DFT results

When the Co_Ni substitutional defect at the (110) twin boundary of MnP-type NiSi (2.94 solute atoms/nm²) is calculated with DFT-r2SCAN (remark: the solute's site lies off the boundary plane), the nearest-neighbour Co–Si spacing (minimum) is 2.25 Å, the nearest-neighbour Co–Ni spacing (minimum) is 2.61 Å, the QTAIM (Bader) atomic charge of the Co solute is -0.68 e and the GB expansion along the plane normal, referenced to the clean GB is -0.04 Å.